{"compound": "Cu4Au (010) surface", "space_group": "Immm", "system": "5.3-Å-thick slab", "method": "BEEF-vdW", "electronic density of states near the Fermi level (within about 0.2 eV) [states/eV per atom]": 0.295}
{"compound": "RhMg2 (110) surface", "space_group": "I4/mmm", "system": "8.9-Å-thick slab", "method": "r2SCAN+rVV10", "remark": "doubtful", "electronic density of states near the Fermi level (within about 0.2 eV) [states/eV per atom]": 0.447}
{"compound": "Ti4FeNi", "space_group": "P4/mmm", "method": "DFT-HSE06", "electronic density of states near the Fermi level (within about 0.2 eV) [states/eV per atom]": 0.578}
{"compound": "SnSc2N (10-10) surface", "space_group": "P63/mmc", "system": "14.1-Å-thick slab", "method": "DFT-PBEsol", "electronic density of states near the Fermi level (within about 0.2 eV) [states/eV per atom]": 0.546}
{"compound": "In2Se (001) surface", "space_group": "Cmcm", "system": "6.0-Å-thick slab", "method": "DFT-PBEsol", "electronic density of states near the Fermi level (within about 0.2 eV) [states/eV per atom]": 0.306}
{"compound": "PtNi (11-20) surface", "space_group": "P3m1", "system": "5.3-Å-thick slab", "method": "DFT (LDA)", "electronic density of states near the Fermi level (within about 0.2 eV) [states/eV per atom]": 2.017, "spin polarization near the Fermi level [%]": -57.92, "max. atomic spin moment m_s [Bohr magnetons]": 0.902}
{"compound": "GaFe3", "system": "(10-10) thin film, thickness ≈ 13 Å", "method": "HSEsol", "electronic density of states near the Fermi level (within about 0.2 eV) [states/eV per atom]": 0.331, "spin polarization near the Fermi level [%]": -26.92, "max. atomic spin moment m_s [Bohr magnetons]": 3.038}
{"compound": "Al2CuTi3 (001) surface", "space_group": "P2/m", "system": "20.5-Å-thick slab", "method": "r2SCAN+D3(BJ)-ATM", "electronic density of states near the Fermi level (within about 0.2 eV) [states/eV per atom]": 1.024}
{"compound": "PdV", "space_group": "P4/mmm", "method": "PBEsol+SOC", "electronic density of states near the Fermi level (within about 0.2 eV) [states/eV per atom]": 0.931}
{"compound": "V2AlC", "space_group": "R3m", "system": "(11-20) surface, 4.3 Å film", "method": "r2SCAN+D3(BJ)-ATM", "electronic density of states near the Fermi level (within about 0.2 eV) [states/eV per atom]": 0.400}
{"compound": "Sc2Zr3Ni2", "space_group": "C2/m", "system": "(110) surface, 9.3 Å film", "method": "DFT-HSE06", "electronic density of states near the Fermi level (within about 0.2 eV) [states/eV per atom]": 0.772}
{"compound": "Ti4FePd3", "space_group": "P4/mmm", "system": "(110) surface, 6.0 Å film", "method": "DFT (LDA)", "electronic density of states near the Fermi level (within about 0.2 eV) [states/eV per atom]": 1.059}
{"compound": "AlMo2Ti3 (101) surface", "space_group": "P4/mmm", "system": "12.1-Å-thick slab", "method": "DFT-PBEsol", "electronic density of states near the Fermi level (within about 0.2 eV) [states/eV per atom]": 1.078}
{"compound": "SnTi6Sb2 (10-10) surface", "space_group": "P-62m", "system": "12.4-Å-thick slab", "method": "r2SCAN+SOC", "electronic density of states near the Fermi level (within about 0.2 eV) [states/eV per atom]": 1.079}
{"compound": "delta-Al3Pd2", "method": "r2SCAN+D3(BJ)", "electronic density of states near the Fermi level (within about 0.2 eV) [states/eV per atom]": 0.210}
{"compound": "Mg2PdAu6", "space_group": "C2/m", "system": "(010) surface, 3.9 Å film", "method": "DFT-r2SCAN", "electronic density of states near the Fermi level (within about 0.2 eV) [states/eV per atom]": 0.361}
{"compound": "La3Bi2S", "space_group": "P-3m1", "system": "(11-20) surface, 4.5 Å film", "method": "DFT-PBEsol", "electronic density of states near the Fermi level (within about 0.2 eV) [states/eV per atom]": 0.467}
{"compound": "WTi2Ge2 (101) surface", "space_group": "P4/mbm", "system": "12.3-Å-thick slab", "method": "BEEF-vdW", "electronic density of states near the Fermi level (within about 0.2 eV) [states/eV per atom]": 0.633}
{"compound": "CuAgMg4 (100) surface", "space_group": "I422", "system": "6.5-Å-thick slab", "method": "DFT-HSE06", "remark": "doubtful", "electronic density of states near the Fermi level (within about 0.2 eV) [states/eV per atom]": 0.334}
{"compound": "AlGa2 (001) surface", "space_group": "P4/mmm", "system": "12.2-Å-thick slab", "method": "r2SCAN+D3(BJ)", "remark": "doubtful", "electronic density of states near the Fermi level (within about 0.2 eV) [states/eV per atom]": 0.313}
{"compound": "Sn3Ni2", "system": "(0001) thin film, ≈12 Å thick, Sn → In substitution at the outermost Sn sites", "method": "DFT-r2SCAN", "remark": "doubtful", "electronic density of states near the Fermi level (within about 0.2 eV) [states/eV per atom]": 0.425}
{"compound": "MgIr2Zn6", "system": "(11-20) film, about 7 Å thick ({10-10} on the underlying hexagonal axes), with Ag for the outermost Zn", "method": "DFT-HSE06", "electronic density of states near the Fermi level (within about 0.2 eV) [states/eV per atom]": 0.335}
{"compound": "Hf3Ge2", "space_group": "P4/mbm", "system": "(101) surface, 8.1 Å film", "method": "DFT-PBEsol", "electronic density of states near the Fermi level (within about 0.2 eV) [states/eV per atom]": 0.800}
{"compound": "Sn6Au2Mn (110) surface", "space_group": "Immm", "system": "11.1-Å-thick slab", "method": "DFT-HSE06", "electronic density of states near the Fermi level (within about 0.2 eV) [states/eV per atom]": 0.367, "spin polarization near the Fermi level [%]": -8.20, "max. atomic spin moment m_s [Bohr magnetons]": 4.368}
{"compound": "Co3Pd", "space_group": "I4/mmm", "method": "HISS", "electronic density of states near the Fermi level (within about 0.2 eV) [states/eV per atom]": 0.457, "spin polarization near the Fermi level [%]": -56.97, "max. atomic spin moment m_s [Bohr magnetons]": 2.041}
{"compound": "Y2PtTe", "space_group": "R-3m", "method": "rMS-RPBEl", "electronic density of states near the Fermi level (within about 0.2 eV) [states/eV per atom]": 0.568, "average electron speed at the Fermi level [10⁵ m/s]": 3.535}
{"compound": "In3Sc2 (100) surface", "space_group": "P4/m", "system": "17.7-Å-thick slab", "method": "DFT (LDA)", "electronic density of states near the Fermi level (within about 0.2 eV) [states/eV per atom]": 0.804}
{"compound": "Au2Pd3Sn2", "space_group": "C2/m", "system": "(001) surface, 13.0 Å film", "method": "DFT-HSE06", "electronic density of states near the Fermi level (within about 0.2 eV) [states/eV per atom]": 0.296}
{"compound": "SrMnSb2", "space_group": "P4/nmm", "system": "(100) surface, 4.4 Å film", "method": "SCAN+rVV10", "remark": "not the ground state", "electronic density of states near the Fermi level (within about 0.2 eV) [states/eV per atom]": 0.378, "spin polarization near the Fermi level [%]": -9.60, "max. atomic spin moment m_s [Bohr magnetons]": 3.842}
{"compound": "AgTiZr", "space_group": "I4mm", "method": "r2SCAN+SOC", "electronic density of states near the Fermi level (within about 0.2 eV) [states/eV per atom]": 0.594, "average electron speed at the Fermi level [10⁵ m/s]": 3.614}
{"compound": "Zn4Pt2Ba", "system": "(100) thin film, thickness ≈ 8 Å, indices referred to the ordered cell", "method": "DFT-HSE06", "electronic density of states near the Fermi level (within about 0.2 eV) [states/eV per atom]": 0.318}
{"compound": "Ti6C2N (100) surface", "space_group": "P42/mnm", "system": "9.9-Å-thick slab", "method": "DFT-r2SCAN", "electronic density of states near the Fermi level (within about 0.2 eV) [states/eV per atom]": 0.613}